## non-crystalline Al2O3 layer over a non-crystalline InGaZn4O7 underlayer, interstitial O (charge -2; 0.3 Å into the amorphous Al2O3 from the interface; nearest its centre are O at 0.0 Å, Al at 1.8 Å and Al at 1.8 Å) in a stack
PBEsol on HSE06 geometries results
remark: atoms' shifts narrowly missed their lab check; one small model of the interface; includes a wider rearrangement of the stack; atoms move off their sites
initial-state O 1s binding-energy shift caused by the defect (one atom 2.9 Å from the defect's centre, the lower in value of 2 sorts there): -1.52 eV
initial-state O 1s binding-energy shift caused by the defect (one atom 2.9 Å from the defect's centre, the higher in value of 2 sorts there): -0.98 eV
initial-state O 1s binding-energy shift caused by the defect (one atom 3.0 Å from the defect's centre, the lower in value of 2 sorts there): -0.62 eV
initial-state O 1s binding-energy shift caused by the defect (one atom 3.0 Å from the defect's centre, the higher in value of 2 sorts there): -0.09 eV
initial-state Zn 2p binding-energy shift caused by the defect (one atom 3.0 Å from the defect's centre): -0.33 eV
initial-state O 1s binding-energy shift caused by the defect (one atom 3.1 Å from the defect's centre, the lower in value of 2 sorts there): -0.52 eV

## surface reaction cyclo[C(CH2CH3)(SiH2)CHCHCHCH](ads) → cyclo[C(CH2CH3)(SiH)CHCHCHCH](ads) + H(ads) on CoSi2(110) with mixed Co/Si termination
harmonic transition-state theory on rev-vdW-DF2 results
remark: this method missed its lab check on barriers; no saddle was found on the path
log10 of the forward rate constant in s⁻¹ (200 °C): 12.5
log10 of the forward rate constant in s⁻¹ (300 °C): 12.7
log10 of the forward rate constant in s⁻¹ (400 °C): 12.9
log10 of the backward rate constant in s⁻¹ (300 °C, per site at unit coverages): 12.9

## a-In–Ga–Zn–O with cation ratio In:Ga:Zn = 1:3:6, O atom (bonded to 3 In and 1 Zn; 2.60 Å from the defect) at interstitial H (charge +1; as a hydroxyl; nearest metals Ga at 2.5 Å, Zn at 2.6 Å, In at 3.0 Å, Zn at 3.0 Å and Zn at 3.1 Å)
DFT (r2SCAN) results
remark: not checked against measurements; a learned potential made the glass; without the cell's charged background, about 0.2 eV higher per unit of positive charge; with the core hole its sign may differ
initial-state O 1s binding-energy shift (relative to its element's mean in the defect-free film): 0.06 eV
initial-state O 1s binding-energy shift (relative to the same atom without the defect): 0.22 eV

## a-In–Ga–Zn–O with cation ratio In:Ga:Zn = 3:2:1, Ga atom (bonded to 5 O; 3.77 Å from the defect) at interstitial H (charge -1; as a hydroxyl; nearest metals In at 2.6 Å, Ga at 2.6 Å, In at 2.6 Å, In at 2.6 Å and Ga at 2.9 Å)
LAK on r2SCAN geometries results
remark: such values missed their lab check; a learned potential made the glass; it may ionize in a larger cell; metals trap two of the electrons, and in HSE06 such forms are almost never as stable as charge +1
quadrupole coupling C_Q of ⁷¹Ga: 8.4 MHz

## anatase TiO2 with 1 Zn for Ti and 2 interstitial H in 16 formula units, lowest arrangement found, stress-free, space group P1, the ideal anatase cell's axes a ≤ b
DFT-PBEsol results
remark: not checked against measurements; includes local shifts around the defects
mean polar displacement of Ti along a: 0.014 Å
mean polar displacement of Ti along b: 0.005 Å
mean polar displacement of Ti along c: 0.002 Å
ionic polarization from formal charges: 1.5 μC/cm²

## amorphous oxide of Ga and Zn in the atomic ratio 1:1, O atom (neighbours Ga at 1.87 Å (which has 4 O), Ga at 1.88 Å (4 O), Zn at 1.99 Å (4 O)), defect-free, quenched sample 6, 1 eV broadening, energy scale calibrated to ZnO's measured peak
r2SCAN with half a core hole results
remark: such values missed their lab check; a learned potential made the glass
onset of the O K-edge absorption (where the cross-section reaches 0.25 Mb): 532.53 eV
centroid of the O K-edge absorption (over 528 to 548 eV): 539.11 eV
peak energy of the O K-edge absorption (1st of 3 peaks): 534.7 eV
peak energy of the O K-edge absorption (2nd of 3 peaks): 537.6 eV
peak energy of the O K-edge absorption (3rd of 3 peaks): 544.1 eV

## clean Ru(0001) surface, band of the symmetric N-H stretch of NH2 bonded to two Ru (2 modes per cell) at the reacting site after the step N2H4 → NH2* + NH2* (N2H4 dissociates at its N-N bond), 1.0 nm² cell
rev-vdW-DF2 results
remark: the product may have lower forms
mean length of the stretching bonds: 1.027 Å

## amorphous In-Ga-Zn oxide (In:Ga:Zn = 2:2:1), hydroxyl's O at interstitial H (charge +1)
r2SCAN with half a core hole results
remark: such values missed their lab check; a learned potential made the glass; some sites include a lasting rearrangement of the glass
shift of the onset of the O K-edge absorption (relative to the same atom without the defect, mean over the 3 sites where it's bonded to 2 In and 1 Ga): 2.04 eV
shift of the onset of the O K-edge absorption (relative to the same atom without the defect, mean over the 4 sites where it's bonded to 2 In and 1 Zn): 2.23 eV
shift of the onset of the O K-edge absorption (relative to the same atom without the defect, mean over the 4 sites where it's bonded to 3 In): 1.87 eV
shift of the onset of the O K-edge absorption (relative to the same atom without the defect, mean over the 5 sites where it's bonded to 1 In and 1 Ga): 1.36 eV
shift of the onset of the O K-edge absorption (relative to the same atom without the defect, mean over the 4 sites where it's bonded to 1 In, 1 Ga and 1 Zn): 2.22 eV
shift of the onset of the O K-edge absorption (relative to the same atom without the defect, mean over the 3 sites where it's bonded to 1 In and 1 Zn): 1.84 eV

## Cl-passivated Ge(111), reaction BH3(g) + Cl* → BH2* + HCl(g) (exchange with a surface group; the two bonds swap partners) at a surface Ge atom, 1.25 nm² cell
HSE06-D3(BJ)//r2SCAN+rVV10 with a CCSD(T) cluster correction results
remark: not checked against measurements
activation barrier (from the adsorbed state): 2.30 eV
transition-state energy (relative to the separated reactants): 2.16 eV
reverse barrier (from the adsorbed products): 1.90 eV
overall barrier (largest rise from any state to a later one, desorption included): 2.30 eV

## saddle point for the gas-phase RhCl3 + SiH(CH3)3 → RhHCl2 + SiCl(CH3)3 ligand-exchange reaction, singlet path
ωB97X-D3(BJ) results
Rh-Cl distance (breaking bond): 2.31 Å
Rh-Cl Mayer bond order (breaking bond): 0.76
Si-H distance (breaking bond): 2.07 Å
Si-H Mayer bond order (breaking bond): 0.15
Rh-H distance (forming bond): 1.49 Å
Rh-H Mayer bond order (forming bond): 0.76

## bare Mo(110), band of the bend of CH bonded to two C and two Mo (mixed with the bend of CH bonded to two C and Mo; C-C stretch of CH bonded to two C and Mo; the 4th highest in wavenumber of 7 such; 2 modes per cell) at the reacting site before the step C5H5* + H* → CpH (earlier: CpH dissociates at a bond to H), 1.1 nm² cell
rev-vdW-DF2 results
remark: such values missed their lab check in r2SCAN+rVV10
harmonic wavenumber (intensity-weighted mean): 1006 cm-1

## amorphous oxide of In and Zn in the atomic ratio 2:1, O atom (bonded to 3 In at 2.06 to 2.15 Å), defect-free, quenched sample 7
HSE06 on r2SCAN geometries results
remark: such values missed their lab check; a learned potential made the glass
quadrupole coupling C_Q of ¹⁷O: 4.29 MHz